Calculated properties

Crystal, Case, Functional, Remark, Result
a (001) superlattice of rutile TiO2 and SiO2, "7 and 1 cation planes in turn, stress-free, space group C2/m", r2SCAN+rVV10, not checked against measurements, avg. bond distance for Ti 1.947 Å; shortest nearest-neighbour bond length at Ti sites 1.883 Å; effective coordination number (ECoN) of Ti 5.9; largest titanium shift from the ideal position 0.14 Å; avg. bond distance for Si 1.803 Å; shortest nearest-neighbour bond length at Si sites 1.775 Å
anatase cell of 16 TiO₂ units in which lanthanum replaces 1 of the titanium atoms and fluorine replaces 1 of the oxygen atoms, "min-energy config. found, stress = 0, SG Pm", r2SCAN+rVV10, not checked against measurements, avg. bond distance for Ti 1.937 Å; effective coordination number (ECoN) of Ti 5.7; avg. bond distance for La 2.342 Å; effective coordination number (ECoN) of La 5.9
rutile TiO2, "(110) film strained 50% of the way to the lattice of RhO2, space group Ima2", r2SCAN+rVV10, not checked against measurements, avg. bond distance for Ti 1.959 Å; shortest nearest-neighbour bond length at Ti sites 1.900 Å; effective coordination number (ECoN) of Ti 6; largest titanium shift from the ideal position 0.07 Å; largest oxygen shift from the ideal position 0.01 Å
"anatase TiO₂:Sr,H (1 Sr replacing Ti, 2 interstitial H, 8-formula-unit cell)", "most stable configuration found, fully relaxed cell, P2 symmetry", r2SCAN+rVV10, not checked against measurements, avg. bond distance for Ti 1.931 Å; effective coordination number (ECoN) of Ti 5.6; avg. bond distance for Sr 2.468 Å; effective coordination number (ECoN) of Sr 5.9; avg. bond distance for H 0.974 Å; effective coordination number (ECoN) of H 1
anatase-phase TiO₂ in which 1 Al and 1 V replace Ti atoms in a cell of 16 formula units, "most stable configuration found, fully relaxed cell, P1 symmetry", r2SCAN+rVV10, not checked against measurements, avg. bond distance for Ti 1.941 Å; shortest nearest-neighbour bond length at Ti sites 1.840 Å; effective coordination number (ECoN) of Ti 5.9; largest titanium shift from the ideal position 0.13 Å; avg. bond distance for V 1.839 Å; shortest nearest-neighbour bond length at V sites 1.724 Å
α-PbO₂ phase of TiO₂ with 1 Al substituting for Ti and 1 Cl for O per 8-formula-unit cell, "most stable configuration found, fully relaxed cell, P1 symmetry", r2SCAN+rVV10, not checked against measurements; the α-PbO2-type cell's phonons weren't tested, avg. bond distance for Ti 1.926 Å; effective coordination number (ECoN) of Ti 5; avg. bond distance for Al 1.889 Å; effective coordination number (ECoN) of Al 5.3
anatase cell of 16 TiO₂ units with 1 of its titanium atoms replaced by germanium, "P4̄m2, stress-free", r2SCAN+rVV10, not checked against measurements, avg. bond distance for Ti 1.944 Å; effective coordination number (ECoN) of Ti 6; avg. bond distance for Ge 1.897 Å; effective coordination number (ECoN) of Ge 6
Ca-doped anatase TiO₂ with 1 Ca substituting for Ti and 1 oxygen vacancy per 16 formula units, "min-energy config. found, stress = 0, SG Pm", r2SCAN+rVV10, not checked against measurements; functionals give different space groups, avg. bond distance for Ti 1.933 Å; shortest nearest-neighbour bond length at Ti sites 1.791 Å; effective coordination number (ECoN) of Ti 5.7; largest titanium shift from the ideal position 0.25 Å; avg. bond distance for Ca 2.238 Å; shortest nearest-neighbour bond length at Ca sites 2.122 Å
α-PbO₂ phase of TiO₂ with 2 Ga substituting for Ti and 2 Cl for O per 8-formula-unit cell, "most stable configuration found, fully relaxed cell, P1 symmetry", r2SCAN+rVV10, not checked against measurements; the α-PbO2-type cell is partly reconstructed; the α-PbO2-type cell's phonons weren't tested, avg. bond distance for Ti 1.917 Å; effective coordination number (ECoN) of Ti 4.7; avg. bond distance for Ga 1.916 Å; effective coordination number (ECoN) of Ga 4.5
Ba-doped anatase TiO₂ with 1 Ba substituting for Ti and 1 oxygen vacancy per 8 formula units, "stress-free Cm structure, most stable atomic arrangement found", r2SCAN+rVV10, not checked against measurements; the anatase cell is probably only metastable; the anatase cell is partly reconstructed; functionals give different space groups, avg. bond distance for Ti 1.905 Å; shortest nearest-neighbour bond length at Ti sites 1.787 Å; effective coordination number (ECoN) of Ti 5.1; largest titanium shift from the ideal position 0.65 Å; avg. bond distance for Ba 2.708 Å; shortest nearest-neighbour bond length at Ba sites 2.538 Å
rutile phase of TiO₂, "monoclinic Cc film, (111) orientation, biaxial strain of +3%", r2SCAN+rVV10, not checked against measurements, avg. bond distance for Ti 1.958 Å; shortest nearest-neighbour bond length at Ti sites 1.852 Å; effective coordination number (ECoN) of Ti 5.6; largest titanium shift from the ideal position 0.16 Å; largest oxygen shift from the ideal position 0.03 Å
anatase TiO2 with 2 Er for Ti and 1 O vacancy in 12 formula units, "lowest arrangement found, stress-free, space group P1", r2SCAN+rVV10, not checked against measurements, avg. bond distance for Ti 1.923 Å; shortest nearest-neighbour bond length at Ti sites 1.794 Å; effective coordination number (ECoN) of Ti 5.4; largest titanium shift from the ideal position 0.39 Å; avg. bond distance for Er 2.186 Å; shortest nearest-neighbour bond length at Er sites 2.104 Å